orthorhombic CoCu3Al3 (Imm2) (+2.25% biaxial strain parallel to (100)) was studied in TPSS, where its average DOS within approximately ±0.2 eV of the Fermi level equals 0.375 states/eV per atom.
Within LDA, monoclinic Fe2RuNi (P2/m) (lattice parameters set to Fe2CoNi values) is found to have an average DOS within approximately ±0.2 eV of the Fermi level of 1.406 states/eV per atom, an avg. Fermi velocity v_F of 2.894 10⁵ m/s, a spin polarization near the Fermi level of 1.72 % and a highest spin magnetic moment among all atomic sites of 1.219 μ_B.
Within LDA, CdI2-type VTe2 is found to have an average DOS within approximately ±0.2 eV of the Fermi level of 0.821 states/eV per atom, an avg. Fermi velocity v_F of 3.090 10⁵ m/s, a spin polarization near the Fermi level of 0.28 % and a highest spin magnetic moment among all atomic sites of 0.208 μ_B.
tetragonal ZrSnS4 (P-4m2) (lattice parameters set to ZrSnSe4 values) was studied in PBEsol (remark: doubtful), where its average DOS within approximately ±0.2 eV of the Fermi level equals 0.187 states/eV per atom.
cubic BaSrFeBiSe6 (F-43m) was studied in SCAN, where its average DOS within approximately ±0.2 eV of the Fermi level equals 0.507 states/eV per atom, its spin polarization near the Fermi level equals 25.12 % and its highest spin magnetic moment among all atomic sites equals 3.242 μ_B.
Within PBE, fluorite-type CoSi2 (Fm-3m) is found to have an average DOS within approximately ±0.2 eV of the Fermi level of 0.356 states/eV per atom, an avg. Fermi velocity v_F of 7.213 10⁵ m/s, a modulus of rigidity (Hill average) of 64.66 GPa, a VRH Young's modulus of 173.0 GPa, a single-crystal elastic constant C11 of 236.9 GPa and a single-crystal elastic constant C12 of 148.7 GPa. Experimentally, it has a Young's modulus of 160 GPa, a C11 of 225 GPa (single crystal, 298 K, ultrasonic) and a C12 of 138 GPa (single crystal, 298 K, ultrasonic).
Within LDA, rhombohedral TaVC2 (R-3m) is found to have an average DOS within approximately ±0.2 eV of the Fermi level of 0.392 states/eV per atom and an avg. Fermi velocity v_F of 5.079 10⁵ m/s.
Within GFN1-xTB (tight binding), an ultrathin sheet of NbSe2 (biaxial strain ε_∥ = +2%) is found to have an average DOS within approximately ±0.2 eV of the Fermi level of 1.603 states/eV per atom, an E_strain of 4.955 meV atom⁻¹ and a mean normal membrane stress (tension positive) of 1.128 N/m.
Within r²SCAN, tetragonal ThOs2Ge2 (I4/mmm) is found to have an average DOS within approximately ±0.2 eV of the Fermi level of 0.489 states/eV per atom, a modulus of rigidity (Hill average) of 83.55 GPa, a VRH Young's modulus of 216.7 GPa, a single-crystal elastic constant C11 of 277.4 GPa, a single-crystal elastic constant C12 of 137.9 GPa and a single-crystal elastic constant C13 of 123.4 GPa.
rhombohedral HfWC2 (R-3m) was studied in LDA, where its average DOS within approximately ±0.2 eV of the Fermi level equals 0.271 states/eV per atom and its avg. Fermi velocity v_F equals 6.314 10⁵ m/s.
Within r²SCAN, AgO (P42/mmc) is found to have an average DOS within approximately ±0.2 eV of the Fermi level of 0.436 states/eV per atom and an avg. Fermi velocity v_F of 3.579 10⁵ m/s.
Within WC, monoclinic VCrH (Cm) (+3% biaxial strain parallel to (001)) is found to have an average DOS within approximately ±0.2 eV of the Fermi level of 0.625 states/eV per atom and an avg. Fermi velocity v_F of 2.929 10⁵ m/s.
Within PBE, L10 VIr (P4/mmm) (+0.75% biaxial strain in the (001) plane) is found to have an average DOS within approximately ±0.2 eV of the Fermi level of 1.124 states/eV per atom, an avg. Fermi velocity v_F of 4.135 10⁵ m/s, an E_strain of 1.935 meV atom⁻¹ and an average in-plane stress (σ_xx + σ_yy)/2 (tensile > 0) of 2.457 GPa.
tetragonal CoNiSi4 (P4/mmm) (ε_biax = +2% in the (001) plane, all other strains zero) was studied in LDA, where its average DOS within approximately ±0.2 eV of the Fermi level equals 0.200 states/eV per atom.
Within revTPSS, rhombohedral Hf4WC5 (R-3m) (+1% biaxial strain parallel to (0001)) is found to have an average DOS within approximately ±0.2 eV of the Fermi level of 0.200 states/eV per atom.
monoclinic Pt3NiGe2Si2 (Pm) (ε_biax = -4.5% in the (001) plane, all other strains zero) was studied in r²SCAN, where its average DOS within approximately ±0.2 eV of the Fermi level equals 0.256 states/eV per atom.